Calculations on As vacancy in zinc-blende AlAs (F-43m) with HSE yield a spectral width of the emission at T = 300 K (h⁺ capture, initial q = 0) of 0.36 eV.

Calculations on Pb on Tl's site in TlBiS2 (R-3m) with HSE yield a donor level (+/0) above E$_{v}$ of 0.83 eV and a donor level (+/0) below E$_{c}$ of 0.00 eV.